DFT-PBE predicts that zinc blende ClCu has a formation energy of -0.42 eV per atom. As measured, it has a formation enthalpy of -137 kJ/mol (298 K).